First-principles data

NbWTe4 (Cm, #8), freestanding sheet, 4L by PBE+D3(BJ) -> density of states within about 0.2 eV of the Fermi level 0.527 states/eV per atom
CoCuAl3 (11-20) (P3m1, #156), slab thickness = 6.1 Å by LDA (remark: doubtful: it includes the strain energy of another functional's geometry) -> surface energy 1.9 J/m²
Pb2SSe (R-3m) by PET-OMat-S (machine-learned potential) -> volume 29 Å³ per atom
tantalum nitride (P-3m1, #164), neutral point defect H_i, N-rich limit, 36-atom supercell by PBEsol -> defect formation energy 1.3 eV